Simulation summary

1. a-HfO$_2$ (6.7 OH/nm²), (cyclopentadienyl)trimethoxohafnium adsorbed on a full inhibitor layer of bis(dimethylamino)dimethylsilane (bound by SiMe2(NMe2)2 + H* → SiC4H12N* + C2H7N; 1.7 per nm²), less one molecule per cell,, 1.19 nm² supercell: transition-state theory on HSE06-D3(BJ)//r2SCAN+rVV10 (remark: not checked against measurements; one patch of a glass that a learned potential made; with estimated vibrations) Arrhenius activation energy of molecular desorption (250 °C) 1.96 eV, log10 of the rate constant of molecular desorption in s⁻¹ (150 °C) 0.8, log10 of the rate constant of molecular desorption in s⁻¹ (250 °C) 5.2, log10 of the rate constant of molecular desorption in s⁻¹ (350 °C) 8.3
2. amorphous Si$_3$N$_4$, surface groups: 4.3 NH$_2$/nm² + 4.3 NH/nm², HfCl4 adsorbed on a full inhibitor layer of butyltrihydroxysilane (bound by Si(nBu)(OH)3 + NH2* → SiC4H11O3* + NH3; 3.4 per nm²), less one molecule per cell,, 1.16 nm² supercell: transition-state theory on ωB97M-V//r2SCAN+rVV10 (remark: not checked against measurements; one patch of a glass that a learned potential made; the reference layer relaxed to a lower form; the slab has a lower form; with estimated vibrations) Arrhenius activation energy of molecular desorption (250 °C) 1.95 eV, log10 of the rate constant of molecular desorption in s⁻¹ (150 °C) -4.4, log10 of the rate constant of molecular desorption in s⁻¹ (250 °C) 0.0, log10 of the rate constant of molecular desorption in s⁻¹ (350 °C) 3.0
3. bare (111) face of copper, (cyclopentadienyl)tris(dimethylamido)hafnium adsorbed on a full inhibitor layer of methanethiol (bound by MeSH → CH3S* + ½ H2; 6.1 per nm²), 1.48 nm² supercell: transition-state theory on r2SCAN+rVV10 (remark: not checked against measurements; with estimated vibrations) Arrhenius activation energy of molecular desorption (250 °C) 0.64 eV, log10 of the prefactor of molecular desorption in s⁻¹ (250 °C) 19.1, log10 of the rate constant of molecular desorption in s⁻¹ (150 °C) 11.5, log10 of the rate constant of molecular desorption in s⁻¹ (250 °C) 13.0
4. amorphous Si2N2O with 1.7 NH2, 3.4 OH and 3.4 NH per nm², SiH4 adsorbed, 1.18 nm² cell: transition-state theory on r2SCAN+rVV10 (remark: not checked against measurements; one patch of a glass that a learned potential made; the slab has a lower form) Arrhenius activation energy of molecular desorption (250 °C) 0.19 eV, log10 of the prefactor of molecular desorption in s⁻¹ (250 °C) 14.3, log10 of the rate constant of molecular desorption in s⁻¹ (150 °C) 12.1, log10 of the rate constant of molecular desorption in s⁻¹ (250 °C) 12.5, log10 of the rate constant of molecular desorption in s⁻¹ (350 °C) 12.8, log10 of the rate constant of molecular desorption in s⁻¹ (450 °C) 13.0
5. bare (0001) face of ruthenium, tetrakis(dimethylamido)hafnium adsorbed on a full inhibitor layer of 1,3-dimethylimidazol-2-ylidene (bound by IMe → C5H7N2* + ½ H2; 3.8 per nm²), less one molecule per cell,, 1.57 nm² supercell: transition-state theory on optB88-vdW//r2SCAN+rVV10 (remark: not checked against measurements; with estimated vibrations) Arrhenius activation energy of molecular desorption (250 °C) 1.11 eV, log10 of the rate constant of molecular desorption in s⁻¹ (150 °C) 5.9, log10 of the rate constant of molecular desorption in s⁻¹ (250 °C) 8.4, log10 of the rate constant of molecular desorption in s⁻¹ (350 °C) 10.1
6. bare TiN(100), (benzene)(1,3-cyclohexadiene)ruthenium adsorbed on a full inhibitor layer of bis(dimethylamino)dimethylsilane (bound by SiMe2(NMe2)2 → SiC4H12N* + C2H6N*; 1.1 per nm²), less one molecule per cell,, 1.78 nm² cell: transition-state theory on r2SCAN+rVV10 (remark: not checked against measurements; with estimated vibrations) Arrhenius activation energy of molecular desorption (250 °C) 0.86 eV, log10 of the prefactor of molecular desorption in s⁻¹ (250 °C) 17.9, log10 of the rate constant of molecular desorption in s⁻¹ (150 °C) 7.7, log10 of the rate constant of molecular desorption in s⁻¹ (250 °C) 9.7, log10 of the rate constant of molecular desorption in s⁻¹ (350 °C) 11.0
7. a-SiO$_2$ (4.1 OH/nm²), H2O adsorbed on a full inhibitor layer of benzotriazole (bound by benzotriazole + OH* → C6H4N3* + H2O; 2.1 per nm²), 1.45 nm² supercell: transition-state theory on ωB97M-V//r2SCAN+rVV10 (remark: r2SCAN+rVV10 missed its lab check on layers' densities and losses; one patch of a glass that a learned potential made; the slab has a lower form) Arrhenius activation energy of molecular desorption (250 °C) 0.57 eV, log10 of the rate constant of molecular desorption in s⁻¹ (150 °C) 9.8, log10 of the rate constant of molecular desorption in s⁻¹ (250 °C) 11.1, log10 of the rate constant of molecular desorption in s⁻¹ (350 °C) 12.0, log10 of the rate constant of molecular desorption in s⁻¹ (450 °C) 12.6
8. NiAl (110), bare, MoCl5 adsorbed on a full inhibitor layer of aniline (bound by aniline → C6H6N* + ½ H2; 4.3 per nm²), 0.92 nm² supercell: transition-state theory on r2SCAN+rVV10 (remark: not checked against measurements; the adsorbed precursor is ionized, so this holds only at about one per cell; with estimated vibrations) Arrhenius activation energy of molecular desorption (400 °C) 0.91 eV, log10 of the prefactor of molecular desorption in s⁻¹ (400 °C) 16.8, log10 of the rate constant of molecular desorption in s⁻¹ (250 °C) 8.1, log10 of the rate constant of molecular desorption in s⁻¹ (400 °C) 10.0, log10 of the rate constant of molecular desorption in s⁻¹ (550 °C) 11.3
9. bare (111) face of platinum, tetrakis(dimethylamido)hafnium adsorbed on a full inhibitor layer of bis(dimethylamino)dimethylsilane (bound by SiMe2(NMe2)2 → SiC6H17N2* + ½ H2; 1.2 per nm²), less one molecule per cell,, 1.67 nm² supercell: transition-state theory on r2SCAN+rVV10 (remark: not checked against measurements; with estimated vibrations) Arrhenius activation energy of molecular desorption (250 °C) 3.48 eV, log10 of the prefactor of molecular desorption in s⁻¹ (250 °C) 23.0, log10 of the rate constant of molecular desorption in s⁻¹ (150 °C) -18.5, log10 of the rate constant of molecular desorption in s⁻¹ (250 °C) -10.6, log10 of the rate constant of molecular desorption in s⁻¹ (350 °C) -5.2
10. bare (110) face of tungsten, MoCl5 adsorbed on a full inhibitor layer of aniline (bound by aniline → C6H6N* + ½ H2; 2.0 per nm²), 1.48 nm² supercell: transition-state theory on r2SCAN+rVV10 (remark: not checked against measurements; with estimated vibrations) Arrhenius activation energy of molecular desorption (400 °C) 4.04 eV, log10 of the prefactor of molecular desorption in s⁻¹ (400 °C) 18.7, log10 of the rate constant of molecular desorption in s⁻¹ (250 °C) -20.3, log10 of the rate constant of molecular desorption in s⁻¹ (400 °C) -11.6, log10 of the rate constant of molecular desorption in s⁻¹ (550 °C) -6.1
11. bare (110) face of molybdenum, bis(ethylbenzene)molybdenum adsorbed on a full inhibitor layer of aniline (bound by aniline → C6H6N* + ½ H2; 2.6 per nm²), 1.54 nm² supercell: transition-state theory on r2SCAN+rVV10 (remark: not checked against measurements; a structure isn't fully relaxed; with estimated vibrations) Arrhenius activation energy of molecular desorption (250 °C) 0.82 eV, log10 of the prefactor of molecular desorption in s⁻¹ (250 °C) 18.4, log10 of the rate constant of molecular desorption in s⁻¹ (150 °C) 8.6, log10 of the rate constant of molecular desorption in s⁻¹ (250 °C) 10.5, log10 of the rate constant of molecular desorption in s⁻¹ (350 °C) 11.8
12. a-Al$_2$O$_3$ (7.2 OH/nm²), Mo(CO)6 adsorbed on a full inhibitor layer of butylphosphonic acid (bound by BuPO3H2 + OH* → PC4H10O3* + H2O; 5.4 per nm²), less one molecule per cell,, 1.11 nm² supercell: transition-state theory on r2SCAN+rVV10 (remark: not checked against measurements; one patch of a glass that a learned potential made; the reference layer relaxed to a lower form; the slab has a lower form; with estimated vibrations) Arrhenius activation energy of molecular desorption (250 °C) 0.50 eV, log10 of the prefactor of molecular desorption in s⁻¹ (250 °C) 16.4, log10 of the rate constant of molecular desorption in s⁻¹ (150 °C) 10.4, log10 of the rate constant of molecular desorption in s⁻¹ (250 °C) 11.6, log10 of the rate constant of molecular desorption in s⁻¹ (350 °C) 12.3
13. a-TiO$_2$ (4.1 OH/nm²), H2O adsorbed on a full inhibitor layer of 3-hexyne (bound by hexyne + H* → C6H11*; 2.7 per nm²), 1.46 nm² supercell: transition-state theory on rev-vdW-DF2//r2SCAN+rVV10 (remark: r2SCAN+rVV10 missed its lab check on layers' densities and losses; one patch of a glass that a learned potential made) Arrhenius activation energy of molecular desorption (250 °C) 0.63 eV, log10 of the rate constant of molecular desorption in s⁻¹ (150 °C) 8.7, log10 of the rate constant of molecular desorption in s⁻¹ (250 °C) 10.2, log10 of the rate constant of molecular desorption in s⁻¹ (350 °C) 11.1, log10 of the rate constant of molecular desorption in s⁻¹ (450 °C) 11.8
14. bare C54-TiSi2(001), MoO2Cl2 adsorbed on a full inhibitor layer of trimethoxy(propyl)silane (bound by Si(nPr)(OMe)3 → SiC5H13O2* + CH3O*; 1.3 per nm²), 1.57 nm² cell: transition-state theory on rev-vdW-DF2//r2SCAN+rVV10 (remark: not checked against measurements; the slab has a lower form; with estimated vibrations) Arrhenius activation energy of molecular desorption (400 °C) 4.29 eV, log10 of the rate constant of molecular desorption in s⁻¹ (250 °C) -22.1, log10 of the rate constant of molecular desorption in s⁻¹ (400 °C) -12.9, log10 of the rate constant of molecular desorption in s⁻¹ (550 °C) -7.0
15. OH/H-terminated Si(100)-(2×1) (one of each per dimer, all OH on the same side of the dimer row), bis(ethylcyclopentadienyl)ruthenium adsorbed on a full inhibitor layer of (dimethylamino)trimethylsilane (bound by SiMe3(NMe2) + H* → SiC3H9* + C2H7N; 3.4 per nm²), less one molecule per cell,, 1.18 nm² supercell: transition-state theory on optB88-vdW//r2SCAN+rVV10 (remark: not checked against measurements; with estimated vibrations) Arrhenius activation energy of molecular desorption (250 °C) 1.15 eV, log10 of the rate constant of molecular desorption in s⁻¹ (150 °C) 4.6, log10 of the rate constant of molecular desorption in s⁻¹ (250 °C) 7.2, log10 of the rate constant of molecular desorption in s⁻¹ (350 °C) 9.0
16. amorphous WO$_3$ slab with a surface OH density of 4.1 per nm², modeling the native oxide on tungsten, aniline adsorbed, 1.46 nm² supercell: transition-state theory on HSE06-D3(BJ)//r2SCAN+rVV10 (remark: not checked against measurements; one patch of a glass that a learned potential made) Arrhenius activation energy of molecular desorption (250 °C) 1.02 eV, log10 of the rate constant of molecular desorption in s⁻¹ (150 °C) 5.6, log10 of the rate constant of molecular desorption in s⁻¹ (250 °C) 7.9, log10 of the rate constant of molecular desorption in s⁻¹ (350 °C) 9.5, log10 of the rate constant of molecular desorption in s⁻¹ (450 °C) 10.6